Computed values

Formula & Case & Method & Remark & As 3d5/2 binding energy shift relative to the substrate peak [eV] \\
\hline
GaAs(100)-(2×2), ending in As dimers with one H each & surface As atom (bonded to 2 Ga and As; 0.2 Å below the adsorbate-free surface's top heavy atom) beside reacted SiMe3(NMe2) (turned into C5H16NSi (with H from the slab, with no bond to the surface)), adsorbate coverage of 0.78 per nm² & PBEsol ΔSCF on r2SCAN+rVV10 geometries & its lab check passed, but had no case like this; other products may be lower & -0.23 \\